Computed values

formula	space group	system	functional	remark	ionisation energy [eV]
MgSbSe2Br	-	(110)-oriented film, slab thickness of about 11 Å, indexed in the ordered cell, Br atoms nearest the surface replaced with I	HSE06	-	6.22
Ga3SeS2	-	cadmium replacing gallium (site 4 of 6) in a sheet, 1 in every 18 substituted	HSE12s	doubtful	6.40
Al2S3	-	Zn substituting for Al (6-fold site) in a sheet, 1 in 8	r2SCAN+rVV10	doubtful	6.75
Mg5ZnO6(110) slab	P-4m2	t_film = 4.0 Å	r2SCAN	-	4.68